Computed values

A Zn atom (bonded to 4 O; 2.99 Å from the defect) at an O vacancy with one H 4.0 Å away (charge -1; as H on metal; the missing O was bonded to 2 In and 1 Ga; the metals nearest to the vacant site are Zn at 1.7 Å, In at 2.0 Å, In at 2.5 Å, Zn at 3.0 Å and Ga at 3.5 Å) in amorphous InGaZnO4 quenched at 270 K/ps was studied in r2SCAN (remark: not checked against measurements; a learned potential made the glass; it may ionize in a larger cell; metals trap two of the electrons, and in HSE06 such forms are almost never as stable as charge +1; without the cell's charged background, about 0.2 eV higher per unit of positive charge; with the core hole its sign may differ), where its initial-state Zn 1s binding-energy shift (relative to its element's mean in the defect-free film) equals 0.04 eV and its initial-state Zn 1s binding-energy shift (relative to the same atom without the defect) equals 0.31 eV.